Calculated properties

monoclinic V3Sb(PO4)4 [Pm]
functional: HSE
calculated minimum vertical gap between the valence and conduction bands: 2.93 eV
calculated E_gap with SO coupling: 2.81 eV

monoclinic MnBr4 [C2/c]
functional: HSE
calculated minimum vertical gap between the valence and conduction bands: 0.48 eV

monoclinic C20H12N6O2 [P2_1/c]
functional: HSE
calculated minimum vertical gap between the valence and conduction bands: 3.13 eV
calculated E_gap with SO coupling: 3.12 eV

monoclinic SrTi4O8 [C2/m]
functional: HSE
calculated minimum vertical gap between the valence and conduction bands: 1.62 eV

rhombohedral YZnAsS [R-3m]
functional: HSE
calculated minimum vertical gap between the valence and conduction bands: 0.98 eV
calculated E_gap with SO coupling: 0.91 eV

rhombohedral RaGa2Sb2O7 [R32]
functional: HSE
calculated minimum vertical gap between the valence and conduction bands: 4.70 eV
calculated E_gap with SO coupling: 4.42 eV
calculated direct gap E_g,dir with spin-orbit coupling included: 4.68 eV

BiIrCl6 [C2]
functional: r2SCAN+rVV10
calculated minimum vertical gap between the valence and conduction bands: 2.07 eV
calculated E_gap with SO coupling: 1.57 eV

monoclinic Bi2InCrO6 [P2_1/c]
functional: HSE
calculated minimum vertical gap between the valence and conduction bands: 2.81 eV
calculated E_gap with SO coupling: 2.61 eV

C22H32NiO4P2S4 [P-1]
functional: HSE
calculated minimum vertical gap between the valence and conduction bands: 3.55 eV
calculated E_gap with SO coupling: 3.52 eV

monoclinic K2Ge2Se5 [P2_1/m]
functional: r2SCAN+rVV10
calculated minimum vertical gap between the valence and conduction bands: 2.32 eV

tetragonal RbK2MnS4 [I-42m]
functional: HSE
calculated minimum vertical gap between the valence and conduction bands: 2.02 eV

monoclinic InCr2F6 [C2]
functional: HSE
calculated minimum vertical gap between the valence and conduction bands: 3.19 eV